Computed values

| formula | space group | case | theory | remark | result |
|---|---|---|---|---|---|
| gas-phase reaction e + InF<sub>2</sub>Cl → InF<sub>2</sub> + Cl⁺ + 2e | - | - | PBE0-D3(BJ)//ωB97X-D3(BJ) | not checked against measurements | thermochemical threshold energy at 0 K 16.49 eV |
| P in place of one Ni atom in the top plane of the Ni-terminated δ-Ni2Si(100) surface | - | axes b < a < c | rev-vdW-DF2 | this method missed its lab check on pure metals; the clean slab may be magnetic; metastable, as the impurity lies lower away from the site | substitution energy (P taken from gaseous PH3 minus 3/2 H2, Ni returned to ferromagnetic solid Ni) -0.44 eV |
| Sc-doped wurtzite GaN with Sc on 58.3% of cation sites | - | zero external stress, single Sc<sub>28</sub>Ga<sub>20</sub>N<sub>48</sub> SQS cell, lowest-lying free (unconstrained) switching path found, 48-f.u. cell | HSE06 on r²SCAN+rVV10 geometries | not checked against measurements | switching barrier 26.5 meV per formula unit |
| interstitial H<sub>2</sub> molecule in a-InGaZnO of composition In:Ga:Zn = 3:1:2 | - | void-adjacent sites (mean), Fermi energy at the CB minimum, w.r.t. H<sub>2</sub> gas | DFT-HSE06 | a learned potential made the glass; not checked against measurements | formation energy (charge 0, where H2 stays whole) 0.23 eV |
| CH<sub>3</sub>CH<sub>2</sub>CHC adsorbate on Mo(110) | - | - | rev-vdW-DF2 | some starts fell apart, so it may be short-lived | shortest bond from adsorbate C to surface Mo 2.10 Å; shortest bond from adsorbate H to surface Mo 2.11 Å; longest C-C bond length within the adsorbate 1.52 Å; C-H bond length within the adsorbate 1.15 Å |
| bare Ru(0001) | - | surface Ru atom (bonded to 9 Ru, and to Cl of the adsorbate; level with the adsorbate-free surface's top heavy atom; one of 4 alike) beside reacted SiMe2Cl2 (split into C2H6ClSi (on Ru) and Cl (on Ru)), coverage 0.99 per nm² | r²SCAN ΔSCF on r²SCAN+rVV10 geometries | its lab check passed, but had no case like this; other products may be lower | core-level Ru 3d5/2 binding energy (from the Fermi level, calibrated to one measured line) 279.71 eV; core-level Ru 3d5/2 binding-energy shift (relative to the substrate's own line) -0.28 eV; initial-state part of the Ru 3d5/2 shift (relative to the substrate's own line) -0.23 eV; final-state (screening) part of the Ru 3d5/2 shift (relative to the substrate's own line) -0.05 eV |
| gas-phase ion-pair process e⁻ + SiCl<sub>3</sub>(NH<sub>2</sub>) → SiCl<sub>3</sub>⁺ + NH<sub>2</sub>⁻ + e⁻ | - | - | PBE0-D3(BJ)//ωB97X-D3(BJ) | not checked against measurements | thermochemical threshold energy at 0 K 11.89 eV |
| the gas-phase dissociation Rh(CO)(PH3) → Rh(PH3) + CO | - | - | B2GP-PLYP-D3(BJ)//ωB97X-D3(BJ) | not checked against measurements | bond dissociation energy at 0 K 1.87 eV |
| fluorosilicate glass (SiOF) with 7 atomic percent fluorine (model composition Si<sub>36</sub>F<sub>8</sub>O<sub>68</sub>) | - | reaction Si-O + HF → Si-F + H-O of one molecule with one Si-O bond, attack at the Si of one SiO4 unit, 1.62 Å bond taken as typical, leaving O shared by 2 Si with a bridging angle of 142° | rev-vdW-DF2 on r²SCAN+rVV10 geometries | the same calculation in r2SCAN+rVV10 missed its lab check on reaction energies; the glass is a bond-switching model | reaction energy (from the free gas and the empty glass, negative if favourable) 0.13 eV |
| gaseous Te(SiMe3)F | - | name: fluoro(trimethylsilyl)tellurium | ωB97M-V without VV10//ωB97X-D3(BJ) | - | dipole moment 3.31 D |
| gas-phase reaction AsH2(NMe2) → AsH2 + NMe2 | - | - | a collision-limit estimate on PBE0-D3(BJ) | not checked against measurements | log10 of an upper bound on the high-pressure rate constant in s⁻¹ (200 °C) -5.0; log10 of an upper bound on the high-pressure rate constant in s⁻¹ (300 °C) -0.9; log10 of an upper bound on the high-pressure rate constant in s⁻¹ (400 °C) 1.9 |
| wurtzite ZnO with Li on 8.33% of the cation sites and Ga on 8.33% of the cation sites | - | stress-free, one quasi-random Zn40Li4Ga4O48 cell | r²SCAN+rVV10 | - | mean Bader charge of Zn 1.29 e; mean Bader charge of Li 0.89 e; mean Bader charge of Ga 1.91 e; mean Bader charge of O -1.30 e |
| the gas-phase reaction Cu(acac)2 → Cu(acac) + acac | - | acac: acetylacetonato | a collision-limit estimate on r²SCAN-D4//PBE0-D3(BJ) | not checked against measurements | log10 of an upper bound on the high-pressure rate constant in s⁻¹ (200 °C) -16.0; log10 of an upper bound on the high-pressure rate constant in s⁻¹ (300 °C) -9.6; log10 of an upper bound on the high-pressure rate constant in s⁻¹ (400 °C) -5.1 |
| H:In<sub>0.5</sub>Ga<sub>0.5</sub>P(001)-2×2 | - | reaction Zn(CH3)2(g) + H* → ZnCH3* + CH4(g) (exchange with a surface group; the molecule's C atom bonds to the surface group's H atom, and the rest of the molecule stays on the surface) at a surface P atom, 1.28 nm² periodic cell with one H atom on every dimer | rev-vdW-DF2//r²SCAN+rVV10 | not checked against measurements; one random arrangement of the alloy | adsorption energy before reaction (negative if bound) -0.45 eV; reaction energy (from the separated reactants to the separated products) -1.11 eV; reaction energy (from the separated reactants to the adsorbed products, before desorption) -1.17 eV; desorption energy of the gaseous product 0.06 eV |
| one Ir atom on free-standing 1L 1H-MoS<sub>2</sub> with a 21.8°-misoriented 5-7 tilt boundary with S-S bonds | - | - | rev-vdW-DF2 on r²SCAN+rVV10 geometries | the same calculation in r2SCAN+rVV10 missed its lab check; the path didn't fully converge | energy relative to the free atom (at the transition state for passing through) -6.01 eV; energy relative to an adatom on the pristine sheet (at the transition state for passing through) -2.56 eV |
| bare cobalt(0001) | - | reaction [C2H3O2]* + HfCl4 → Cl* + [C2H3O2]HfCl3* at a full inhibitor layer of acetic acid (bound by AcOH → C2H3O2* + ½ H2; 6.8 per nm²), cell footprint 1.47 nm², gas pressure set to 10 Pa | transition-state theory on optB88-vdW//r²SCAN+rVV10 | not checked against measurements; from a constrained structure, not a true saddle; the product can fall back, so it assumes a further step that takes 1 s; the top may be a constrained point on the way into the layer; with estimated vibrations | log10 of the net rate per site in s⁻¹, ignoring competing reactions (150 °C) 2.0; log10 of the net rate per site in s⁻¹, ignoring competing reactions (250 °C) -0.8; log10 of the net rate per site in s⁻¹, ignoring competing reactions (350 °C) -2.6 |
| amorphous SiO2 with 1.4 free OH per nm² | - | etch step (*O)2SiF2 + HF(g) + HF(g) → (*O)SiF3 + *OH + HF(g) (HF breaking the Si-O back bond, with a second HF as the proton's relay; once the site has reacted with 1 HF), at the Si that starts bonded to F at 1.58, F at 1.58, O at 1.59 and O at 1.60 Å, whose 1.60 Å bond breaks, 1.45 nm² cell | r²SCAN+rVV10 | not checked against measurements; one patch of a glass that a learned potential made; one site of one small amorphous model; the surface is metastable, as it has a lower form | reaction energy (from the separated reactants to the separated products) -0.42 eV; reaction energy (from the separated reactants to the separated products, at the best site found) -0.57 eV; reaction energy (from the separated reactants to the adsorbed products, before desorption) -0.95 eV |
| wurtzite AlN with La on 8.33% of the cation sites, with the dopants confined to every second basal plane | - | stress-free, Al44La4N48 cell | r²SCAN+rVV10 | - | density 3.761 g/cm³; effective polar phonon frequency (perpendicular to c) 587 cm-1; effective polar phonon frequency (along c) 559 cm-1 |
| low-density a-InGaZnO<sub>4</sub> model with ρ = 4.75 g·cm⁻³ | - | O atom (neighbours Ga at 1.85 Å (which has 4 O), Zn at 1.94 Å (4 O), In at 2.17 Å (5 O), In at 2.31 Å (5 O)), no defects, quench #4, broadening = 1 eV, energy calibrated to expt. ZnO peak | LAK with a full core hole on r²SCAN geometries | such values missed their lab check; a learned potential made the glass | onset of the O K-edge absorption (where the cross-section reaches 0.25 Mb) 532.51 eV; centroid of the O K-edge absorption (over 528 to 548 eV) 538.54 eV; peak energy of the O K-edge absorption (1st of 2 peaks) 534.2 eV; peak energy of the O K-edge absorption (2nd of 2 peaks) 537.2 eV |
| Ca-alloyed SrHfO<sub>3</sub> perovskite with 6 Ca on the Sr sublattice per 8 formula units | - | SG P21/m, 1 SQS cell, unstressed | DD-PBE0 on r²SCAN+rVV10 geometries | not checked against measurements | calculated band gap 6.6 eV |
| CoSi<sub>2</sub> | No. 225 | argon in an interstitial position | DFT-r2SCAN | a host atom left its site as it relaxed; may depend on the cell's size | relaxation volume (192-site supercell) 27.0 Å³; distance from the defect atom to the nearest Co atom 2.02 Å; Bader charge of the Ar defect atom -0.31 e |
| the gas-phase dissociative ionization e⁻ + InCl2(NMe3) → InCl(NMe3)⁺ + Cl + 2 e⁻ | - | - | r²SCAN-D4//ωB97X-D3(BJ) | not checked against measurements | thermochemical threshold energy at 0 K 10.20 eV |
| amorphous TiO<sub>2</sub> with 4.1×10¹⁴ OH/cm² | - | inhibitor layer of aniline (bound by aniline + OH* → C6H6N* + H2O), A = 1.46 nm² per cell | rev-vdW-DF2//r²SCAN+rVV10 | r2SCAN+rVV10 missed its lab check on layers' densities and losses; one patch of a glass that a learned potential made | reaction energy per added molecule (from 0 to 0.7 per nm²) 0.08 eV; reaction energy per added molecule (from 0.7 to 1.4 per nm²) 0.36 eV; reaction energy per added molecule (from 1.4 to 2 per nm²) 0.36 eV |
| gas-phase reaction e + BH<sub>2</sub>(OH<sub>2</sub>) → BH(OH<sub>2</sub>) + H⁺ + 2e | - | - | PBE0-D3(BJ)//ωB97X-D3(BJ) | not checked against measurements; a structure keeps a stray imaginary mode; the neutral has a lower form | thermochemical threshold energy at 0 K 17.54 eV |
| prereaction complex for gas-phase formation of MoO<sub>2</sub>(HCOO)F and HF from MoO<sub>2</sub>F<sub>2</sub> and HCOOH by protonolysis | - | singlet spin state | PBE0-D3(BJ)//ωB97X-D3(BJ) | not checked against measurements | enthalpy at 298 K relative to the separated reactants -60.0 kJ/mol |
| SiH<sub>2</sub>F adsorbate on Ir(211) | - | - | rev-vdW-DF2 | this method missed its lab check; a pose with a barely broken bond is lower; some starts fell apart, so it may be short-lived | formation energy (against HF(g), SiH4(g) and H2(g)) -2.52 eV |
| sapphire (Al<sub>2</sub>O<sub>3</sub>) | - | substitutional sulfur on the oxygen site, N↑ − N↓ equivalent to 1 μB at q = +1 and 0 μB at q = 0 | HSE06 + one-dimensional multiphonon theory | one charge is never the lowest (negative U); such values missed their lab check badly, and real capture can be far faster | direct multiphonon capture cross-section at 300 K (hole capture at charge 0) 4.9e-16 cm²; direct multiphonon capture cross-section at 150 K (hole capture at charge 0) 6.2e-16 cm²; direct multiphonon capture cross-section at 450 K (hole capture at charge 0) 4.8e-16 cm²; direct multiphonon capture coefficient at 300 K (hole capture at charge 0) 3.9e-09 cm³/s; activation energy of the capture cross-section near 300 K (hole capture at charge 0) 0.00 eV |
| gaseous GeH3(OtBu) | - | name: (tert-butoxy)germane | ωB97M-V//ωB97X-D3(BJ) | the ion is at best metastable | Ge 4p share of the extra electron's orbital in the relaxed anion 43 %; O 2p share of the extra electron's orbital in the relaxed anion 16 %; H 1s share of the extra electron's orbital in the relaxed anion 16 %; Ge 4s share of the extra electron's orbital in the relaxed anion 16 %; share of the extra electron's orbital in the relaxed anion that lies outside the free atoms' occupied shells 4 %; root-mean-square radius of the extra electron's orbital in the relaxed anion 2.1 Å |
| bcc Mo(110) / 4 atomic planes of hcp Ti(0001) / hcp Ru(0001) junction | - | stacking sequence from the bottom, 11:10:12 surface-cell match, coherency strain at most 3.6%, relative azimuthal rotation of close-packed rows between neighbours 0° then 28° | LAK + Landauer transport | the same calculation in r2SCAN missed its lab check on sharp joins of pure metals; an idealized interface | specific resistance 2.86 fΩ m²; mean electron reflection probability (incident from the lower Mo) 75.4 %; mean electron reflection probability (incident from the upper Ru) 83.5 %; Landauer conductance per area 0.2778 ×10¹⁵ S/m² |
| amorphous In-Ga oxide (In:Ga = 1:2) | - | O atom (bonded to 1 In and 2 Ga; 2.76 Å from the defect) at an O vacancy holding one H (charge +1; as H on metal; the missing O was bonded to 1 In and 3 Ga; nearest metals Ga at 2.1 Å, Ga at 2.1 Å, In at 2.2 Å, Ga at 2.4 Å and Ga at 3.2 Å) | DFT-r2SCAN | not checked against measurements; a learned potential made the glass; without the cell's charged background, about 0.2 eV higher per unit of positive charge; with the core hole its sign may differ | initial-state O 1s binding-energy shift (relative to its element's mean in the defect-free film) -0.16 eV; initial-state O 1s binding-energy shift (relative to the same atom without the defect) -0.18 eV |
| gaseous B(vinyl)3 | - | name: trivinylborane | PBE0-D3(BJ)//ωB97X-D3(BJ) | not checked against measurements | vertical ionization energy 9.45 eV; adiabatic ionization energy 8.74 eV; vertical electron affinity 0.63 eV; adiabatic electron affinity 0.85 eV; anion vertical detachment energy 0.86 eV |
| gaseous dimethyl ether (Me2O) | - | C atom (bonded to 3 H and O; one of 2 alike), molecule in vacuo | r²SCAN on r²SCAN+rVV10 geometries | - | Bader charge of C (ground state) 0.57 e; Bader charge of C (with the core hole, counting its charge) -0.56 e |